ordered Zr0.25Ti0.75O2 (No. 115) by PBE (remark: doubtful) => directionally averaged hole effective mass (harmonic mean) 1.905 mₑ